Simulation summary

[PBEsol+D3(BJ)] monoclinic KAsSe2 [Cc], S substitutional on Se (S_{Se}) (site 2 of 4), 1 of 16 replaced (remark: doubtful: it includes the strain energy of another functional's geometry): substitution energy = -0.3 eV
[PET-OMat-S (machine-learned potential)] orthorhombic Sr2Pt4Ga3Bi [C222], Zn substitutional on Ga (Zn_{Ga}) (4-fold site), 1 of 9 replaced: substitution energy = 0.2 eV
[MACE-MPA-0 (machine-learned potential)] hexagonal ordered Rb2K0.5Na0.5Sb [P-6m2], Sn substitutional on Sb (Sn_{Sb}) (next to 3 K and 8 Rb), 1 of 8 replaced: substitution energy = 1.4 eV
[PBEsol] monoclinic NaYP2O7 [P21], Li substitutional on Na (Li_{Na}), 1 of 4 replaced: substitution energy = 0.0 eV
[r2SCAN] wurtz-kesterite Cu2ZnSiS4, Pb substitutional on Cu (Pb_{Cu}) (site 2 of 2), 1 of 8 replaced: substitution energy = 2.6 eV
[rev-vdW-DF2] monoclinic Hg6S5Te [C2], As substitutional on S (As_{S}) (site 3 of 3), 1 of 15 replaced: substitution energy = 1.3 eV
[LDA] Cs2PdH2 [I4/mmm], Ba substituting for Cs, 1 in 10 (remark: doubtful: it includes the strain energy of another functional's geometry): substitution energy = -0.6 eV
[r2SCAN+SOC] tetragonal YScInAl [P4mm], Ga substitutional on In (Ga_{In}), 1 of 8 replaced (remark: doubtful: it includes the strain energy of another functional's geometry): substitution energy = -0.1 eV
[r2SCAN] tetragonal Hf3Ge2 [P4/mbm], La substitutional on Hf (La_{Hf}) (4-fold site), 1 of 18 replaced: substitution energy = 2.2 eV
[r2SCAN+rVV10] tetragonal SrTiO3 [I4/mcm], W substitutional on Sr (W_{Sr}), 1 of 8 replaced: substitution energy = 9.2 eV
[optB88-vdW] ZrIrGa5 [P4/mmm], Ge substituting for Ga (12-fold site), 1 in 20 (remark: doubtful: it includes the strain energy of another functional's geometry): substitution energy = 0.6 eV
[r2SCAN] monoclinic ordered In0.75Ga0.25Se0.25S0.75 [Pm], Sn substitutional on In (Sn_{In}) (next to 1 In and 3 S), 1 of 12 replaced (remark: doubtful: the cells may be in different spin or electronic states, so their differences needn't come from the stated change): substitution energy = 1.5 eV
[r2SCAN+rVV10] L12 CrPt3 [Pm-3m], Sb substituting for Cr, 1 in 8 (remark: doubtful): substitution energy = 0.6 eV
[PBEsol] triclinic Ga6AlSb7 [P1], Cd substitutional on Ga (Cd_{Ga}) (site 5 of 6), 1 of 12 replaced (remark: doubtful): substitution energy = 0.5 eV
[AM05] CuBiO2 [P-1], Ni substituting for Cu (site 2 of 2), 1 in 6 (remark: doubtful: it includes the strain energy of another functional's geometry): substitution energy = 0.8 eV
[PBEsol] tetragonal HfMnAu4 [P4/mmm], Zr substitutional on Hf (Zr_{Hf}), 1 of 4 replaced: substitution energy = 0.0 eV
[r2SCAN+rVV10] alpha-PbO2-type SnO2 [Pbcn], Be substituting for Sn, 1 in 8: substitution energy = 3.8 eV
[r2SCAN] α-SrCN2, Pb substitutional on Sr (Pb_{Sr}), 1 of 8 replaced: substitution energy = 4.2 eV
[rev-vdW-DF2] TiPt2SSe5 [P3m1], I substituting for S, 1 in 4 (remark: doubtful: it includes the strain energy of another functional's geometry): substitution energy = 0.8 eV
[optB88-vdW] cubic PdF2 [Pa-3], Sb substitutional on Pd (Sb_{Pd}), 1 of 8 replaced (remark: doubtful: it includes the strain energy of another functional's geometry): substitution energy = -2.8 eV
[PBEsol] BeCd3Te4 [P-43m], Ga substituting for Cd, 1 in 12 (remark: doubtful): substitution energy = 0.9 eV
[r2SCAN+rVV10] cubic MgScPtCu [F-43m], Pd substitutional on Pt (Pd_{Pt}), 1 of 8 replaced: substitution energy = 0.8 eV
[SevenNet-0 (machine-learned potential)] tetragonal Mg5Ag4Cu [P4/mmm], Zn substitutional on Ag (Zn_{Ag}) (8-fold site), 1 of 16 replaced: substitution energy = 0.3 eV
[HSE06] Rh3In [I4/mmm], Tl substituting for In, 1 in 8 (remark: doubtful: it includes the strain energy of another functional's geometry): substitution energy = 1.2 eV
[r2SCAN] rhombohedral SnSTe [R3m], Pb substitutional on Sn (Pb_{Sn}) (3-fold site), 1 of 8 replaced: substitution energy = 0.4 eV
[r2SCAN+D3(BJ)] La2PtAs2 [P63/mmc], Bi substituting for As (6-fold site), 1 in 12: substitution energy = 1.3 eV
[BEEF-vdW] Ta3WIr4 [Pmmm], Pt substituting for Ir (next to 4 Ir, 6 Ta and 2 W), 1 in 16 (remark: doubtful: it includes the strain energy of another functional's geometry): substitution energy = -0.1 eV
[PBEsol] monoclinic Sn2GeSi11 [Cm], Ga substitutional on Sn (Ga_{Sn}) (site 1 of 2), 1 of 6 replaced (remark: doubtful): substitution energy = -0.4 eV
[HSE06] VO2(R), Br substitutional on O (Br_{O}), 1 of 16 replaced (remark: doubtful: the cells may differ in a second way, such as a distortion that only some of them made, so their differences needn't come from the stated change): substitution energy = 1.7 eV
[PBEsol] tetragonal NiCu8 [I4/mmm], Mn substitutional on Cu (Mn_{Cu}) (next to 10 Cu and 2 Ni), 1 of 24 replaced: substitution energy = 0.3 eV
[HSE06] ScTl2BiS4 [P2/m], P substituting for S (6-fold site), 1 in 16 (remark: doubtful: it includes the strain energy of another functional's geometry): substitution energy = 2.3 eV
[HSE06] YIrO5 [C2/c], S substituting for O (site 1 of 3), 1 in 20 (remark: doubtful: it includes the strain energy of another functional's geometry): substitution energy = 2.9 eV